Simulation summary

According to r²SCAN, Mg2Ga (P-62m) has a resistivity–mean free path product along the worst axis of 23.7 ×10⁻¹⁶ Ω m². At the r2SCAN+rVV10 level, CsPbSbBr$_{6}$ (P312) shows an electron effective mass for density of states calculations of 0.90 m_e, an effective conduction band density of states (300 K) of 2.1e+19 per cm³, an energy difference between the first and second conduction bands of 0.33 eV, a m$_{h}$* of 13 m_e, a hole DOS effective mass of 17 m_e and an effective density of states at the valence band edge at room temperature of 1.8e+21 per cm³. According to r2SCAN shifted to the HSE06 gap+SOC, Bi3ScSe6 (P21/m) has a computed energy difference ΔE (absorption onset minus band gap) of 0.28 eV, a direct absorption onset at α = 10 μm⁻¹ of 1.52 eV, an absorption coefficient at 589 nm from direct transitions of 31 per μm and a photovoltaic efficiency limit of a 0.5 μm film from direct optical transitions of 15.4 %. At the r²SCAN level, Nb$_{2}$CuP (P2$_{1}$/m) shows a resistivity–mean free path product along the worst axis of 36.2 ×10⁻¹⁶ Ω m². According to r²SCAN, Mo$_{2}$Rh$_{9}$Ir (P$\bar{1}$) has a plasma frequency ω$_{p}$ of 4.37 eV, a r.m.s. Fermi speed of 3.30 ×10⁵ m/s, a product of resistivity and mean free path of 9.38 ×10⁻¹⁶ Ω m², a lowest plasma frequency ω$_{p}$ of 3.88 eV, a ħω_p (max) of 4.98 eV and a ρλ product along the best axis of 7.37 ×10⁻¹⁶ Ω m². According to r2SCAN+rVV10, Ac6CrSi2S14 (P1) has a net magnetic moment μ of 0.00 μB/atom. At the r²SCAN level, TiRhIrGe (I$\bar{4}$m2) shows a computed E$_{gap}$ of 0.00 eV. According to r²SCAN, Sr$_{2}$CaNbO$_{6}$ (P2$_{1}$/c) has a computed E$_{gap}$ of 0.00 eV.